Hole transport in Li₈Pb₃ [R3̄m] was studied in r2SCAN with spin–orbit coupling (remark: The undoped crystal's own electrons and holes change the coefficient by 10 μV/K or more up to 10²⁰ per cm³ at 300 K, up to 10²¹ at 600 K and up to 10²¹ at 900 K, and the second set's often at heavier doping and lower temperature too. Those values hang on the overlap, and on giving electrons and holes the same relaxation time. r2SCAN can close a real gap. HSE06 gives these bands no gap), where its thermopower at 600 K for a doping level of 1e+18 cm⁻³ equals 4 μV K⁻¹, its thermopower at 600 K for a doping level of 1e+19 cm⁻³ equals 4 μV K⁻¹, its thermopower at 600 K for a doping level of 1e+20 cm⁻³ equals 4 μV K⁻¹ and its thermopower at 600 K for a doping level of 1e+21 cm⁻³ equals 3 μV K⁻¹.
Zn2FeCr3O8 [R-3m] (at 300 K) was studied in r2SCAN+U, where its 50% thermal conductivity accumulation frequency at 100 nm grain size equals 110 cm⁻¹ and its 90% thermal conductivity accumulation frequency at 100 nm grain size equals 258 cm⁻¹.